DFT results

When monoclinic Mg$_3$VO$_4$ (space group P2/c, No. 13) is calculated with r²SCAN+U, the D$_{calc}$ is 4.11 g/cm³ and the E$_{hull}$ (compound itself excluded from the hull) is 4 meV atom⁻¹. We ran r²SCAN+rVV10 on MgZn2Te3 (space group Cc) and found that its D$_{calc}$ is 4.99 g/cm³, its E$_{hull}$ (compound itself excluded from the hull) is 15 meV atom⁻¹ and its cohesion energy is 2.80 eV/atom. When TlCrTe2 (space group P-3m1) is calculated with r2SCAN, the D$_{calc}$ is 7.30 g/cm³, the E$_{hull}$ (compound itself excluded from the hull) is -17 meV atom⁻¹, the cohesion energy is 2.97 eV/atom and the DOS at the Fermi level is 0.23 per eV per atom. We ran r2SCAN on Sc3Pb (space group I4/mmm) and found that its D$_{calc}$ is 6.01 g/cm³, its E$_{hull}$ (compound itself excluded from the hull) is 52 meV atom⁻¹, its cohesion energy is 4.06 eV/atom and its DOS at the Fermi level is 0.94 per eV per atom. We ran r2SCAN on orthorhombic Sc$_6$MgNi$_2$ (space group Immm, No. 71) and found that its D$_{calc}$ is 3.67 g/cm³, its E$_{hull}$ (compound itself excluded from the hull) is 26 meV atom⁻¹, its cohesion energy is 4.12 eV/atom and its DOS at the Fermi level is 1.23 per eV per atom. We ran r²SCAN+rVV10 on triclinic ZnCr$_2$F$_{12}$ (space group P$\bar{1}$, No. 2) and found that its D$_{calc}$ is 3.76 g/cm³, its E$_{hull}$ (compound itself excluded from the hull) is -3 meV atom⁻¹ and its cohesion energy is 3.77 eV/atom. When tetragonal BaCu$_4$S$_4$ (space group I4/m, No. 87) is calculated with r2SCAN, the D$_{calc}$ is 5.09 g/cm³, the E$_{hull}$ (compound itself excluded from the hull) is 14 meV atom⁻¹, the cohesion energy is 4.03 eV/atom and the DOS at the Fermi level is 0.53 per eV per atom. We ran vdW-DF-cx on orthorhombic CuSbSe (space group Pnma, No. 62) and found that its D$_{calc}$ is 5.97 g/cm³ and its E$_{hull}$ (compound itself excluded from the hull) is 74 meV atom⁻¹. We ran r²SCAN+U on V9O17 (space group P-1) and found that its D$_{calc}$ is 4.65 g/cm³ and its E$_{hull}$ (compound itself excluded from the hull) is 2 meV atom⁻¹. When tetragonal ScSbTe (space group P4/nmm, No. 129) is calculated with vdW-DF-cx, the D$_{calc}$ is 6.58 g/cm³, the E$_{hull}$ (compound itself excluded from the hull) is -4 meV atom⁻¹ and the DOS at the Fermi level is 0.25 per eV per atom. When RuS2 (Pa-3) is measured, the density is 6.248 g/cm³ (pyrite, 298 K, X-ray diffraction) and the cohesive energy is 4.88 eV per atom. We ran r2SCAN on pyrite-type RuS2 (space group Pa-3) and found that its D$_{calc}$ is 6.14 g/cm³, its E$_{hull}$ (compound itself excluded from the hull) is -413 meV atom⁻¹ and its cohesion energy is 4.77 eV/atom. We ran r2SCAN on cubic LiBe$_4$Al (space group F$\bar{4}$3m, No. 216) and found that its D$_{calc}$ is 1.95 g/cm³, its E$_{hull}$ (compound itself excluded from the hull) is 16 meV atom⁻¹, its cohesion energy is 3.44 eV/atom and its DOS at the Fermi level is 0.13 per eV per atom. When TaCo3 (Pm-3m) is measured, the density is 12.25 g/cm³ (α, Cu3Au type, X-ray density, metastable phase, X-ray diffraction). We ran OFR2 on L12 TaCo3 (space group Pm-3m) and found that its D$_{calc}$ is 12.84 g/cm³ and its DOS at the Fermi level is 0.67 per eV per atom. We ran r2SCAN on MgTeO4 (space group P21/c) and found that its D$_{calc}$ is 5.36 g/cm³, its E$_{hull}$ (compound itself excluded from the hull) is -53 meV atom⁻¹ and its cohesion energy is 4.33 eV/atom. Experiment gives Hg3Te2Br2 (I213) a density of 7.59 g/cm³ (cubic, calculated from X-ray cell). We ran r²SCAN+rVV10 on cubic Hg$_3$Te$_2$Br$_2$ (space group I2$_1$3, No. 199) and found that its D$_{calc}$ is 7.70 g/cm³, its E$_{hull}$ (compound itself excluded from the hull) is -57 meV atom⁻¹ and its cohesion energy is 1.87 eV/atom. When Cs2KAsF6 (space group Fm-3m) is calculated with r2SCAN, the D$_{calc}$ is 4.17 g/cm³, the E$_{hull}$ (compound itself excluded from the hull) is 40 meV atom⁻¹ and the cohesion energy is 3.73 eV/atom.